First-principles data

lead gadolinium oxide (PbGd$_8$O$_{13}$) (R-3m) / DFT (r2SCAN) / magnetization M 0.00 μB/atom